Task: estimate the r2SCAN+D3(BJ) result for a two-dimensional structure of Nb3Te2 (space group I4/mmm) (layer count 2).
Answer: cleavage energy E_cl 0.62 J m-2

Q: What does rVV10 give for a two-dimensional structure of V2MnBr6 (space group C2/m) (1 monolayer) (remark: not the ground state)?
A: The cleavage energy E_cl is 0.28 J m-2.

Task: estimate the PET-OMat-S+D3(BJ) (machine-learned potential) result for a two-dimensional structure of GeC (space group P2/m) (1 monolayer).
Answer: cleavage energy E_cl 0.39 J m-2

Q: What does rVV10 give for a two-dimensional structure of Zr2TiS4Se2 (space group Cm) (1 monolayer)?
A: The cleavage energy E_cl is 0.39 J m-2.

Task: estimate the rVV10 result for a two-dimensional structure of Ta2Pt3S2Se8 (space group C2/m) (1 monolayer).
Answer: cleavage energy E_cl 0.48 J m-2

Q: What does HSE06+D3 give for a two-dimensional structure of ordered ZrS1.5Se0.5 (space group C2/m) (layer count 2)?
A: The cleavage energy E_cl is 0.22 J m-2.

Q: What does r2SCAN+D3(BJ) give for a sheet of 1T-HfSe2 (space group P-3m1) (4 layers)?
A: The cleavage energy E_cl is 0.37 J m-2.

Task: estimate the r2SCAN+rVV10 result for a two-dimensional structure of Ni5AlSe2 (space group I4/mmm) (layer count 2).
Answer: cleavage energy E_cl 0.43 J m-2

Task: estimate the r2SCAN+D3(BJ) result for a two-dimensional structure of InSiTe3 (space group P-31m) (layer count 3).
Answer: cleavage energy E_cl 0.29 J m-2

Q: What does r2SCAN+D3(BJ) give for a two-dimensional structure of SnTeS4 (space group P2/m) (layer count 4)?
A: The cleavage energy E_cl is 0.31 J m-2.

Q: What does HSE06+D3 give for a sheet of Y2GeCl2 (space group R-3m) (1 layer)?
A: The cleavage energy E_cl is 0.16 J m-2.

Q: What does r2SCAN+D3(BJ) give for a two-dimensional structure of Ca2SCl2 (space group R-3m) (1 monolayer)?
A: The cleavage energy E_cl is 0.19 J m-2.

Q: What does r2SCAN+rVV10 give for a two-dimensional structure of 1T'-WTe2 (space group P2_1/m) (layer count 4)?
A: The cleavage energy E_cl is 0.36 J m-2.

Q: What does r2SCAN+D3(BJ) give for a sheet of CdCl2 (space group R-3m) (3 layers)?
A: The cleavage energy E_cl is 0.20 J m-2.

Task: estimate the HSE06+D3 result for a two-dimensional structure of HfSeH2 (space group R-3m) (1 monolayer).
Answer: cleavage energy E_cl 0.30 J m-2

Task: estimate the HSE06+D3 result for a two-dimensional structure of ordered GaSe0.5S0.5 (space group Pmn2_1) (layer count 2).
Answer: cleavage energy E_cl 0.20 J m-2